{"formula": "hydroxylated monoclinic HfO2(001) surface (7.6 bridging OH/nm²)", "case": "surface O atom (bonded to 2 Hf, and to Hf of the adsorbate; 0.5 Å below the adsorbate-free surface's top heavy atom; one of 2 alike) beside the adsorbed product of the step O-H* + (O)2HfCl2* → (O)3HfCl* + HCl (earlier: HfCl4 binds at O-H and loses Cl as HCl, then the grafted group loses Cl as HCl to another O-H), surface coverage 0.95 nm⁻²", "xc": "r2SCAN on r2SCAN+rVV10 geometries", "remark": "the product may have lower forms", "Bader charge of O (ground state) [e]": -1.30, "Bader charge of O (with the core hole, counting its charge) [e]": -0.78, "range of the initial-state O 1s shifts over the like atoms (highest less lowest) [eV]": 0.21}
{"formula": "hydroxylated monoclinic ZrO2(-111) surface (4.5 bridging OH/nm²)", "case": "O atom (in C3H9NOZr; bonded to H and Zr, and to Zr of the surface) of the adsorbed product of the step (O)2Zr(NEtMe)2* + H2O → (O)2Zr(NEtMe)(OH)* + HNEtMe (earlier: Zr(NEtMe)4 binds at O-H and loses NEtMe as HNEtMe, then the grafted group loses NEtMe as HNEtMe to another O-H), surface coverage 0.75 nm⁻²", "xc": "r2SCAN on r2SCAN+rVV10 geometries", "remark": "the product may have lower forms", "Bader charge of O (ground state) [e]": -1.30, "Bader charge of O (with the core hole, counting its charge) [e]": -0.81, "adsorbate's gain of Bader electrons with the core hole (which overstates the charge transfer)": 0.24}